Simulation summary

formula	space group	case	theory	remark	principal ²⁷Al hyperfine value (smallest in size) [MHz]	principal ²⁷Al hyperfine value (middle in size) [MHz]	principal ²⁷Al hyperfine value (largest in size) [MHz]
wurtzite AlN	P63mc	C on Al's site, charge 0, spin 1/2, about Cs symmetry, nucleus: Al with 4 N at 1.87 to 2.03 Å, 3.15 Å from the atom with the most spin	hybrid DFT (HSE06)	the isotropic part lacks core polarization	79.5	79.7	93.7
alpha-Al2O3	R-3c	interstitial Cu, charge +2, spin 1/2, about Ci symmetry, nucleus: Al with 6 O at 1.81 to 2.07 Å, 2.83 Å from the atom with the most spin, mean of 2 alike	hybrid DFT (HSE06)	the isotropic part lacks core polarization	-0.82	-2.74	-3.05